DFT results

K2 Sn1 Te4 U1 (P2/m, #10); r²SCAN+rVV10; distance to the next valence band of its spin 0.01 eV
Ac1 Np1 O6 Tm1 (P$\bar{3}$1c, #163); r²SCAN; distance to the next valence band of its spin 0.00 eV; distance to the valence top of the other spin 0.70 eV
K1 Np1 O8 S2 (P$\bar{1}$, #2); r²SCAN; distance to the next valence band of its spin 0.00 eV; distance to the valence top of the other spin 2.80 eV
I12 Pt1 Tb7 (R$\bar{3}$, #148); r²SCAN+rVV10; distance to the next valence band of its spin 0.21 eV
Co2 F5 (Cc, #9); r²SCAN+U; distance to the next valence band of its spin 0.08 eV
CeAuBr6 (C2/m); r²SCAN+rVV10; distance to the next valence band of its spin 0.73 eV
O4 Ti1 V1 (P2$_{1}$/c, #14); r²SCAN+U; distance to the next valence band of its spin 0.00 eV
H6 Mg1 Mn1 Rb2 (P$\bar{3}$m1, #164); r²SCAN; distance to the next valence band of its spin 0.38 eV
HgVTeO6 (C2/c); r²SCAN; distance to the next valence band of its spin 0.00 eV
Cl10 Cs3 O1 Re2 (I4/mmm, #139); r²SCAN+rVV10; distance to the next valence band of its spin 0.14 eV
B1 Fe1 O3 (P6$_{3}$/mmc, #194); r²SCAN+U; distance to the next valence band of its spin 0.12 eV
C$_{12}$H$_{16}$Br$_{2}$N$_{4}$NiO$_{4}$ (P2$_{1}$/c, #14); r²SCAN+rVV10; distance to the next valence band of its spin 0.00 eV; distance to the valence top of the other spin 0.42 eV
NiSeO3 (Pnma); r²SCAN+U; distance to the next valence band of its spin 0.00 eV
B2 Ce1 O6 Rb3 (P$\bar{3}$m1, #164); r²SCAN+U; distance to the next valence band of its spin 2.06 eV; distance to the valence top of the other spin 2.09 eV
CuTa2F12 (P-1); r²SCAN+rVV10; distance to the next valence band of its spin 0.93 eV; distance to the valence top of the other spin 0.85 eV
Cr3 In1 Mg2 S8 (R$\bar{3}$m, #166); r²SCAN; distance to the next valence band of its spin 0.00 eV